First-principles data

At the r2SCAN+rVV10 level, MgAl2SiP4 (space group P-42m) shows a density of 2.32 g/cm³ and a cohesive energy of 4.10 eV/atom.